Simulation summary

compound & space group & case & method & mean atomic volume [Å³/atom] \\
\hline
CaBi$_{2}$ZrO$_{6}$ & R3, #146 & external pressure of 1.5 GPa & DFT-PBEsol & 14.5 \\